Formula; System; Functional; Remark; Result
amorphous SiO2 surface bearing 1.4 free OH groups per square nanometer; etch step (*O)3SiF + HCl(g) → (*O)2SiClF + *OH (HCl breaking the Si-O back bond), 1.45 nm² slab cell, reaction at the Si with starting bonds of 1.58 Å to F and 1.63, 1.63 and 1.65 Å to O, of which the 1.65 Å one is cleaved; HSE06-D3(BJ)//r²SCAN+rVV10; "r2SCAN+rVV10 missed its lab check on barriers; one patch of a glass that a learned potential made; one site of one small amorphous model; other bonds change too; the surface is metastable, as it has a lower form"; "energy barrier from the adsorbed reactants to the transition state 1.41 eV; ΔETS vs. isolated reactants 0.94 eV; reverse barrier 2.28 eV; Ea,overall (largest value of later-state energy minus earlier-state energy) 1.41 eV"
Si(111):H (1 H per top Si); etch step (*Si)3Si(NH2) + H2O(g) → (*Si)2Si(NH2)(OH) + *SiH (H2O breaking the Si-Si back bond), computational cell spanning 1.15 nm² in the surface plane; rev-vdW-DF2//r²SCAN+rVV10; r2SCAN+rVV10 missed its lab check on barriers; "energy barrier from the adsorbed reactants to the transition state 1.90 eV; ΔETS vs. isolated reactants 1.62 eV; reverse barrier 1.57 eV"